Calculated properties

[r²SCAN] Ir9TiZr2 (space group P4/mmm): shear modulus = 168 GPa, Young's modulus = 425 GPa, Poisson ratio = 0.26, density = 18 g/cm³, hydrostatic bulk modulus = 299 GPa, universal anisotropy index = 0.55
[r²SCAN] Cu3O6Pd (space group P2/m): log moment slope with log volume = 0.62, hydrostatic bulk modulus = 194 GPa
[r²SCAN] O2Pr2S (space group P-3m1): electron mass (in the ab plane) = 0.61 m_e, electron mass (along c) = 0.85 m_e
[r²SCAN] ThNiSi (space group I41md): mean Bader charge (Th) = 1.74 e, mean Bader charge (Ni) = -0.89 e, mean Bader charge (Si) = -0.85 e